DFT results

Q: What does r²SCAN on r²SCAN+rVV10 geometries give for a surface Pd atom (bonded to 9 Pd, and to C and Mo of the adsorbate; 0.1 Å above the adsorbate-free surface's top heavy atom) beside intact adsorbed Mo(CO)6 on pristine Pd(111) (adsorbed at a surface density of 0.95 × 10¹⁴ per cm²) (remark: at best metastable, as a reacted form is lower)?
A: The initial-state Bader charge of Pd (no core hole) is -0.01 e and the QTAIM charge of Pd in the presence of the core hole, including the hole's charge is 0.18 e.